Calculated properties

SrNi₂Al₉ (space group P6/mmm), (213̄1) surface, without spin polarization
functional: DFT (r2SCAN)
surface energy σ: 1.1 J/m^2

Fe2Ge3O8 (space group C2/m), (111) surface
functional: DFT (r2SCAN)
surface energy σ: 0.9 J/m^2

Tl8Ti8W7TeO40F8 (space group C2), (010) surface
functional: DFT (r2SCAN)
remark: may be polar
surface energy σ: 0.7 J/m^2

B2 LuZn, (110) surface
functional: DFT (r2SCAN)
surface energy σ: 1.3 J/m^2

La₂MoO₆ (space group I4₁/acd), (116) surface
functional: DFT (r2SCAN)
surface energy σ: 0.6 J/m^2

V₂RhIr₅ (space group P4/mmm), (111) surface
functional: DFT (r2SCAN)
surface energy σ: 3.0 J/m^2

CuGaTeS (space group I2₁2₁2₁), (012) surface
functional: DFT (r2SCAN)
surface energy σ: 0.4 J/m^2

Sr₃Al₂P₄ (space group C2/c), (201) surface
functional: r²SCAN+rVV10
surface energy σ: 0.8 J/m^2

CaZnSn (space group P63/mmc), (20-23) surface
functional: DFT (r2SCAN)
surface energy σ: 0.8 J/m^2

tetragonal AISe, (211) surface
functional: DFT (r2SCAN)
surface energy σ: 0.4 J/m^2

BiNbO₄ (bismuth orthoniobate) (space group Pnna), (121) surface
functional: r²SCAN+rVV10
surface energy σ: 0.9 J/m^2

Ga₂TeS₂ (space group Cc), (101̄) surface
functional: r²SCAN+rVV10
surface energy σ: 0.5 J/m^2

Ba₆La₂Ga₄O₁₅ (space group Cc), (021) surface
functional: DFT (r2SCAN)
surface energy σ: 0.9 J/m^2

GdHg₅ (space group P6̄2m), (0001) surface
functional: DFT (r2SCAN)
surface energy σ: 0.6 J/m^2

WCoSi (space group Pnma), (112) surface
functional: DFT (r2SCAN)
surface energy σ: 2.4 J/m^2

Fe₃Ni₄Ga (space group I4/mmm), (100) surface
functional: DFT (r2SCAN)
surface energy σ: 2.3 J/m^2

Er₂MgSe₄ spinel, (311) surface
functional: r²SCAN+rVV10
surface energy σ: 0.8 J/m^2

tetragonal spinel MnV₂O₄ (space group I4₁/amd), (001) surface
functional: DFT (r2SCAN)
surface energy σ: 1.4 J/m^2

PrCuS₂ (space group P2₁/c), (111) surface
functional: DFT (r2SCAN)
surface energy σ: 0.6 J/m^2

GaSiS (space group R3̄m), (0001) surface
functional: DFT (r2SCAN)
surface energy σ: 0.0 J/m^2

bcc columbium, (110) surface
functional: DFT (r2SCAN)
surface energy σ: 2.2 J/m^2
lab value: Nb (Im-3m): mean surface energy 2.1 J/m² (high temperature, printed temperature unit doubtful)

Ni₄FeS₄ (space group I4̄2m), (111) surface
functional: DFT (r2SCAN)
surface energy σ: 0.6 J/m^2

AgSn2P (space group R-3m), (10-11) surface
functional: DFT (r2SCAN)
surface energy σ: 0.5 J/m^2

La₂CoIrO₆ (space group P2₁/c), (010) surface
functional: DFT (r2SCAN)
surface energy σ: 1.4 J/m^2

Rh2ZnGa (space group P4/mmm), (102) surface
functional: DFT (r2SCAN)
surface energy σ: 1.9 J/m^2

RbHgAs (space group P63/mmc), (11-23) surface
functional: DFT (r2SCAN)
remark: perhaps lowered by a distortion
surface energy σ: 0.3 J/m^2

Pb₈HfZr₄Ti₃O₂₄ (space group I4mm), (105) surface
functional: DFT (r2SCAN)
surface energy σ: 1.0 J/m^2

Ca₃YTe₄ (space group R3̄m), (011̄8) surface
functional: r²SCAN+rVV10
surface energy σ: 0.5 J/m^2

HfMnAs (space group Pnma), (210) surface
functional: r²SCAN+rVV10
surface energy σ: 1.7 J/m^2

Ga(NO2)(NO3)4 (space group I-4), (301) surface
functional: r²SCAN+rVV10
surface energy σ: 0.2 J/m^2

Hf₆CN₂ (space group C2/m), (110) surface
functional: DFT (r2SCAN)
surface energy σ: 2.3 J/m^2

Y₂CdGe₂ (space group P4/mbm), (201) surface
functional: DFT (r2SCAN)
surface energy σ: 1.1 J/m^2